DFT results

β-Si3N4 (space group P63/m), interstitial P, charge +2, 1 unpaired electron, no free-carrier scattering, 1e20 defects/cm³
functional: HSE06 (partly with r2SCAN force constants) + T-matrix and Boltzmann transport
remark: the same calculation in r2SCAN missed its lab check on dopants that give free carriers; the defect's scattering is probably a little low; leaves out scattering by the defect's spin or reorientation; this method makes the pure crystal's conductivity far too high
average rate of phonon scattering by defects at 2 THz from bond-stiffness changes alone: 1.0 ns⁻¹
average rate of phonon scattering by defects at 3 THz from bond-stiffness changes alone: 17 ns⁻¹
average rate of phonon scattering by defects at 4 THz from bond-stiffness changes alone: 14 ns⁻¹
average rate of phonon scattering by defects at 6 THz from bond-stiffness changes alone: 49 ns⁻¹
average rate of phonon scattering by defects at 8 THz from bond-stiffness changes alone: 74 ns⁻¹
average rate of phonon scattering by defects at 12 THz from bond-stiffness changes alone: 110 ns⁻¹